## As2SSe2 (C2/m, No. 12)
PBE0 results
optical transition energy (median): 3.381 eV

## Sc2Ge2O7 (Fd-3m)
LAK results
optical transition energy (median): 9.053 eV

## K3NaH4S4 (P1, No. 1)
TASK results
optical transition energy (median): 11.13 eV

## BeAg2SiTe2Se2 (C2, No. 5)
DFT-LDA results
optical transition energy (median): 3.985 eV

## Li4Hf3TiRh4Pb4 (P-43m, No. 215)
HSE06 hybrid DFT results
optical transition energy (median): 3.693 eV
excess enthalpy over a mechanical mixture of F-43m LiHfRhPb and F-43m LiTiRhPb: 1.970 meV/atom

## ZnAs2 (Pna21)
TASK results
optical transition energy (median): 4.787 eV

## Mg4ZnSTe2Se2 (P1, No. 1)
r2SCAN meta-GGA results
optical transition energy (median): 6.083 eV
excess enthalpy over a mechanical mixture of P1 Mg4ZnSSe4 and P1 Mg4ZnSTe4: 15.28 meV/atom

## rhombohedral In2O3
TPSS results
optical transition energy (median): 7.338 eV

## SnGeC5Si (I-4, No. 82)
HSE06 hybrid DFT results
optical transition energy (median): 7.812 eV
excess enthalpy over a mechanical mixture of I-4 SnGe6Si and I-4 SnC6Si: 48.96 meV/atom

## MgPtO3 (R3c, No. 161)
MN15-L results
optical transition energy (median): 4.499 eV

## CdO (Fm-3m)
r2SCAN+D4 results
optical transition energy (median): 5.817 eV

## TiTeSe4O12 (P-1)
mBEEF results
optical transition energy (median): 6.284 eV

## Ag3AsO4 (R3c, No. 161)
HSE06 hybrid DFT results
remark: doubtful
optical transition energy (median): 9.150 eV

## Al3GaSe2S2Te2 (P1, No. 1)
MS-PBEl results
optical transition energy (median): 5.823 eV

## β-MgMoO4, Mg-site Zn (site 2 of 2), 1 in 4
EV93 results
optical transition energy (median): 7.250 eV

## Mg2GeO4 (I41/amd, No. 141)
GGA-PBEsol results
optical transition energy (median): 10.66 eV

## Cd4S3Te (Cm, No. 8)
r2SCAN meta-GGA results
optical transition energy (median): 5.418 eV

## Zr2TiPtS8 (P2/m, No. 10)
PBEsol0 results
optical transition energy (median): 4.926 eV

## ZnSnO3 (R-3c, No. 167)
GGA-PBEsol results
optical transition energy (median): 7.976 eV

## CdAl4P4S (Cm, No. 8)
HSE06 hybrid DFT results
optical transition energy (median): 5.810 eV

## MoSiGe (P3212, No. 153)
rSCAN results
optical transition energy (median): 2.617 eV
excess enthalpy over a mechanical mixture of P6222 MoSi2 and P6222 MoGe2: 30.61 meV/atom

## Cu2ZnTiS4 (Pmn21, No. 31)
M05-2X results
optical transition energy (median): 8.668 eV

## Zn2SnSeS3 (Cm, No. 8)
HSEsol results
optical transition energy (median): 6.618 eV

## HgS (Pmn21)
MVS results
optical transition energy (median): 5.167 eV

## Mg2Cd3SSe4 (Cm, No. 8)
HSE06 hybrid DFT results
optical transition energy (median): 6.512 eV

## CaH4O2Cl2 (C2/m, No. 12)
r2SCAN0 results
optical transition energy (median): 12.91 eV

## BaRa2Al3Si3H3 (R3, No. 146)
HSE06+BSE results
optical transition energy (median): 2.938 eV

## Na2Li2SnO4 (P-1, No. 2)
HSE06 hybrid DFT results
optical transition energy (median): 10.52 eV

## ZnCuMo2O8 (P-1)
GGA-PBEsol results
optical transition energy (median): 4.562 eV

## InAlGa3Sb5 (Cm, No. 8)
evGW0@r2SCAN results
optical transition energy (median): 4.007 eV

## TeSe2O6 (P21/c, No. 14)
HSE06+BSE results
optical transition energy (median): 4.779 eV

## Na2Sb2Se3S (Pm, No. 6)
CAM-B3LYP results
optical transition energy (median): 6.418 eV